DFT results

Calculations on tetragonal Zn2PdAg (space group P4/mmm) with r2SCAN meta-GGA yield a crystal density of 9.772 g/cm3, a mean nearest-neighbour distance of 2.673 angstrom, an a of 4.270 angstrom, a c lattice constant of 3.216 angstrom and a mean bond length between the Ag site and its 8 nearest neighbours of 2.673 angstrom.